orthorhombic CoTeBr (Pmmn) | PBEsol+SOC (remark: doubtful) | D(E) averaged from about 0.2 eV below to about 0.2 eV above EF 0.554 states/eV per atom
trigonal MgPb2S3 (P-3m1) | HSE06 | calculated band gap Eg 0.95 eV
diamond (carbon), (111) face, film thickness: 10.3 Å, termination: H | optB88-vdW | conduction band minimum below the vacuum level 1.24 eV
monoclinic Ti8PdSi2Sb4 (C2), neutral vacancy on the silicon sublattice, 30 atoms per supercell, pure elements as reference | MACE-MPA-0 (machine-learned potential) | defect formation enthalpy ΔHf 3.34 eV
orthorhombic LiCdTi2Al2Ga2 (Fmm2) | HSE06 | E_f -0.30 eV/atom
rhombohedral Hf6SnC (R-3) | r²SCAN | a-axis lattice constant 8.556 angstrom | lattice parameter c 7.570 angstrom | density 12.47 g cm⁻³ | average nearest-neighbor distance 2.348 angstrom | shortest interatomic contact 2.242 angstrom
LaPd5Ag2 (I4/mmm), (100) surface, 4.2 Å film | r²SCAN | D(E) averaged from about 0.2 eV below to about 0.2 eV above EF 0.359 states/eV per atom
orthorhombic WMo2Ge6 (Immm), (010) face, film 8.2 angstroms in thickness | optB88-vdW | work function 4.56 eV
NbW2 (Cmmm), (010) surface, 13.5 Å film | r²SCAN | average nearest-neighbor distance 2.724 angstrom | geometric slab thickness excluding atomic radii 11.30 angstrom | shortest interatomic contact 2.657 angstrom
YScGa2N4 (P2/m) | r²SCAN | a-axis lattice constant 5.367 angstrom | cell length b 3.202 angstrom | lattice parameter c 5.545 angstrom
Ru4Ni (Immm), (010) surface, 7.4 Å film | LDA | work function 4.97 eV
KLiMnCl6 (P312), (11-20) surface, 12.5 Å film | HSE06 (remark: doubtful: the cell's symmetry or starting geometry may have kept it from a lower structure) | calculated band gap Eg 0.43 eV